First-principles data

Zr4N5 [I4/m]
functional: PET-OMAD-S (machine-learned potential)
shear modulus (Hill average): 133.9 GPa
Young's modulus (Hill average): 329.4 GPa
elastic constant C11: 362.6 GPa
elastic constant C12: 53.16 GPa
elastic constant C13: 151.9 GPa
elastic constant C33: 429.9 GPa